DFT results

Formula & Space group & Method & Remark & Result \\
\hline
V2GeO & R3m & DFT (r2SCAN) & - & E_form -1.0 eV/atom \\
BaIrSnO6 & P312 & DFT (r2SCAN) & not the ground state & lowest Γ-point phonon frequency excluding acoustic modes (imaginary reported as negative) 88.70 1/cm \\